- clean a-InGaZnO<sub>4</sub> slab, surface Zn atom (bonded to 3 O, and to O of the adsorbate; 1.7 Å below the adsorbate-free surface's top heavy atom) beside intact adsorbed RuO4, adsorbed at a surface density of 0.86 × 10¹⁴ per cm²: r2SCAN ΔSCF on r2SCAN+rVV10 geometries (remark: its lab check passed, but had no case like this; one small patch, and a learned potential made the glass) Zn 2p3/2 chemical shift referenced to the substrate's own Zn 2p3/2 line 0.58 eV, Zn 2p3/2 core-level shift excluding final-state screening, relative to the same line of the substrate 0.73 eV, Zn 2p3/2 core-level shift from the substrate line (final-state part only) -0.15 eV
- hydroxylated wurtzite ZnO(0001) (5.6 bridging OH/nm²), surface Zn atom (bonded to 3 O, and to N of the adsorbate; 1.1 Å below the adsorbate-free surface's top heavy atom) beside the adsorbed product of the step O-H* + Zr(NMe2)4 → O-Zr(NMe2)3* + HNMe2, adsorbed at a surface density of 0.92 × 10¹⁴ per cm²: PBEsol ΔSCF on r2SCAN+rVV10 geometries (remark: its lab check passed, but had no case like this; the slab has an unscreened polarization field; the slab's own field lowers the top's lines by roughly 0.2 eV against the substrate's; the product may have lower forms) Zn 2p3/2 chemical shift referenced to the substrate's own Zn 2p3/2 line 0.10 eV